First-principles data

tetragonal SnFe7 (space group I4/mmm) by PET-OMat-S (machine-learned potential) → atomic volume 12.6 A^3/atom
fcc palladium, +1.5% biaxial strain parallel to (111) by LAK → DOS within ~0.2 eV of E_F 2.318 states/eV per atom, average band velocity magnitude at E_F 2.595 10⁵ m/s, ΔE vs. the undeformed cell 3.953 meV per atom, average in-plane normal stress (+ tensile, − compressive) 2.425 GPa
monoclinic C6H6IP (space group P21/m) by SCAN → theoretical E_g 2.95 eV
monoclinic Cr2CoSe4 (space group C2/m), biaxially strained by +3% in the (001) plane, cell otherwise fixed by DFT (PBEsol) → nearest-neighbor distance averaged over all atoms 2.469 Å, shortest Se–neighbor distance in the first coordination shell 2.428 Å, longest center-to-vertex distance in the Se coordination polyhedron 2.596 Å
rhombohedral GaZn2La4 (space group R-3m) by DFT (PBEsol) → theoretical E_g 0.00 eV
BaLuP2O8 (space group P-3m1), at 8 GPa by DFT (PBEsol) → atomic volume 14.1 A^3/atom
tetragonal ordered NbCoSi0.5Ge0.5 (space group P-4m2), -2.4% strain applied along the [001] axis by MS-PBEl → electron band mass 0.22 m_0
triclinic WSeBr2I2 (space group P1) by DFT-LDA (remark: doubtful) → electron band mass 1.52 m_0
monoclinic ordered Mg0.4Cd0.4Zn0.2S (space group Cm) by MACE-MPA-0 (machine-learned potential) → heat of formation -0.98 eV/atom
trigonal Zn2MgO3 (space group P3m1) by DFT (r2SCAN) → atomic volume 11.8 A^3/atom
orthorhombic WCo6Sr4O16 (space group Fmm2) by PBE+U → heat of formation -2.05 eV/atom
Zr8W (space group I4/mmm), +1% biaxial strain in the (001) plane by hybrid DFT (HSE06) → DOS within ~0.2 eV of E_F 1.257 states/eV per atom
tetragonal Pt6CrMo (space group P4/mmm), +2% biaxial strain parallel to (100) by BEEF-vdW → magnetization M 0.54 μ_B/atom
PbZn7O8 (space group P3m1), +4.5% biaxial strain in the (0001) plane by hybrid DFT (HSE06) → theoretical smallest valence-to-conduction band gap at the same k-point 3.170 eV
tetragonal ordered KLiSe0.5Te0.5 (space group P4mm) by SevenNet-0 (machine-learned potential) → atomic volume 27.7 A^3/atom
orthorhombic Pt3RhRuLa (space group Imma) by SevenNet-l3i5 (machine-learned potential) → Hill shear modulus 60.53 GPa, Young's modulus E in the Hill approximation 163.8 GPa, Poisson's ratio (Hill) 0.353, polycrystalline P-wave velocity 4.393 km s⁻¹, transverse elastic wave velocity in the polycrystal 2.091 km s⁻¹, Debye temperature (elastic) 264.5 K